DFT results

C16H4Cl4N4 (P-1), at 4 GPa by HSE06+D3 -> longest distance from H to its first shell of neighbours 1.079 Å, change in volume -18.10 %
Ag2HgSnS2Se2 (C2) by r2SCAN+D3(BJ) (remark: doubtful: it includes the strain energy of another functional's geometry) -> energy relative to the Fmm2 order 0.064 meV/atom
Mg6Te5Se (C2/m), +3.6% shear deformation between [001] and [010] by PBEsol -> hole mass (harmonic mean over directions) 0.296 m_e, energy relative to the unstrained cell 3.417 meV/atom, shear stress 1.225 GPa
TaCoRu (P63/mmc) by vdW-DF -> calculated band gap 0.00 eV
InGeO3 (P-31m) by mTASK -> mean electron effective mass 0.26 electron masses
Ba2EuSb2 (P-3m1) by HSE12 -> volume 42.4 Å³ per atom
Ca2CdSb2 (Cmc21) by PBEsol (remark: doubtful: the gap is so narrow that the bands may be crossed or inverted) -> calculated smallest direct gap 0.381 eV
SnSi5C6 (R3), under uniaxial strain of -2% in the [0001] direction by HSE06@PBE -> calculated smallest direct gap 3.759 eV
Cr2Ti3Hf2N7 (R3m) by r2SCAN -> density of states within about 0.4 eV of the Fermi level 0.303 states/eV per atom, spin polarisation near the Fermi level -20.83 %, largest spin moment on one atom 2.407 μB
PtPdIn4 (P4/mmm), cell parameters taken from PtPdSn4 by r2SCAN -> density of states within about 0.2 eV of the Fermi level 0.395 states/eV per atom
VPd3 (P6_3/mmc) by r2SCAN -> lowest optical phonon at the zone centre (negative if imaginary) 64.64 cm⁻¹
Sc2Pd3Ag (P4mm) by SevenNet-0 (machine-learned potential) (remark: without LO-TO splitting) -> highest zone-center phonon frequency 208 cm⁻¹
CH3N3O2Se (P-1), ε_biax = +1.6% in the (010) plane by rVV10 -> calculated band gap 2.84 eV
TiPt2Al (Fm-3m) by HSE06 -> volume 15.1 Å³ per atom
VNiSi (Pnma), +2.25% shear deformation between [001] and [100] by r2SCAN -> density of states within about 0.4 eV of the Fermi level 0.722 states/eV per atom, energy relative to the unstrained cell 1.961 meV/atom, shear stress 2.351 GPa
Ba2NiPdO6 (R3) by PET-OMat-S (machine-learned potential) -> lowest optical phonon at the zone centre (negative if imaginary) 90.32 cm⁻¹
V3N (P-6m2) by MACE-MPA-0 (machine-learned potential) -> volume 11.6 Å³ per atom
Ag12NiIn3 (P4/mmm) by MACE-MPA-0 (machine-learned potential) -> volume 18.3 Å³ per atom
V2ZnO (Cmcm), cell parameters taken from Ti2ZnO by PBEsol+DMFT -> calculated band gap 0.00 eV
Sr4Sb2Se (I4/mmm) by HSEsol -> calculated band gap 1.16 eV
NaLi2CrF6 (R-3), cell parameters taken from NaLi2MoF6 by MS1 -> largest spin moment on one atom 2.846 μB
CdI2-type vanadium ditelluride, uniaxially strained by +1% along [0001], zero transverse strain by LDA -> net magnetic moment 0.17 μB per atom
V5C3P2 (R-3m) by PET-OMAD-S (machine-learned potential) (remark: without LO-TO splitting) -> highest zone-center phonon frequency 676 cm⁻¹
Hf2TiGeO8 (Cmmm) by r2SCAN+rVV10 -> mean electron effective mass 1.11 electron masses
Pt5NiPd4 (P4/mmm), cell parameters taken from Pt5NiCu4 by TASK -> density of states within about 0.2 eV of the Fermi level 1.189 states/eV per atom, spin polarisation near the Fermi level -16.45 %, largest spin moment on one atom 0.924 μB
antiperovskite Ti3AlN, ε_biax = +3% in the (111) plane by PBEsol -> mean in-plane stress, positive in tension 6.940 GPa
Ta2AgCo3Ni2 (Cmmm) by r2SCAN -> elastic Debye temperature 424.6 K
nitrous oxide (Pnma) by LDA (remark: doubtful) -> hole mass (harmonic mean over directions) 4.085 m_e
Zr4Au4AlGa3 (P-43m), under uniaxial strain of +3% in the [001] direction by HSE06+BSE -> median energy of the optical transitions 2.537 eV
manganese pyrophosphate (C2/m), cell parameters taken from Co2P2O7 by r2SCAN -> mean distance to the nearest neighbour 1.615 Å, mean distance from the Mn site to its 6 nearest neighbours 2.138 Å
Fe3Co4Ga (P4/mmm) by MACE-MPA-0 (machine-learned potential) -> formation energy -0.14 eV per atom
iron thiogallate (P-3m1), ferromagnetic (0001) planes stacked antiferromagnetically by LDA -> net magnetic moment 0.00 μB per atom